| Compound | Space group | Case | Method | Remark | Surface energy [J/m2] |
|---|---|---|---|---|---|
| NH4Cu2F5·NH3 | No. 9 | (0 1 1) facet | r2SCAN+rVV10 | perhaps lowered by a distortion | 0.32 |
| KGaO2 | No. 122 | (1 0 1) facet | r2SCAN | - | 1.00 |
| ReCoB | No. 62 | (0 1 3) facet, non-spin-polarized | r2SCAN | - | 3.12 |
| KCo2Te2 | No. 63 | (0 0 1) facet | r2SCAN | - | 0.26 |